crystal	system	theory	remark	result
W (110), bare	reaction [C4H9S]* + Al(iBu)3 → iBu* + [C4H9S]Al(iBu)2 (Al(iBu)3 = triisobutylaluminium) at a full inhibitor layer of butanethiol (bound by BuSH → C4H9S* + ½ H2; 6.1 per nm²), less one molecule per cell,, 1.48 nm² surface unit cell, gas-phase pressure of 10 Pa	transition-state theory on rev-vdW-DF2//r²SCAN+rVV10	not checked against measurements; from a constrained structure, not a true saddle; the final products' energy is unknown; the reference layer relaxed to a lower form; with estimated vibrations	log10 of net reaction events per site per second at 150 °C, disregarding competing reactions -51.7; log10 of net reaction events per site per second at 250 °C, disregarding competing reactions -42.5; log10 of net reaction events per site per second at 350 °C, disregarding competing reactions -36.3
methylated a-SiO2 (SiOCH model) with 2.8 Si-CH3 and 1.4 OH per nm²	reaction O-H* + TiI4 → O-TiI3* + HI at a full inhibitor layer of (dimethylamino)trimethylsilane (bound by SiMe3(NMe2) + H* → SiC3H9* + C2H7N; 0.7 per nm²), surface cell area 1.45 nm²	r²SCAN+rVV10	not checked against measurements; one patch of a glass that a learned potential made; the slab may have a lower form	energy of the transition state with respect to the separated reactants 0.50 eV; reaction barrier from the adsorbed state 1.10 eV; inhibitor-induced shift in transition-state energy (inhibited minus uninhibited surface, each at its best site) 0.60 eV; reaction energy from the separated reactants to the adsorbed products 0.01 eV; E(separated products) − E(separated reactants) 0.37 eV
aminated m-HfO2(001) (3.8 μ-NH2 and 3.8 μ-OH per nm²)	bis(ethylcyclopentadienyl)ruthenium adsorbed, surface cell area 1.06 nm²	ωB97M-V//r²SCAN+rVV10	not checked against measurements; crowded by its periodic images; the slab has a lower form	molecular E_ads, negative for exothermic adsorption -1.11 eV
bare (100) face of TiN	MoO2Cl2 adsorbed on a full inhibitor layer of methanesulfonic acid (bound by MeSO3H → CH3SO3* + ½ H2; 5.6 per nm²), 1.78 nm² surface unit cell, gas-phase pressure of 10 Pa	transition-state theory on r²SCAN+rVV10	not checked against measurements; its electronic state is in doubt; with estimated vibrations	log10 of the equilibrium fractional coverage by the intact molecule at 400 °C, ignoring reactions -10.0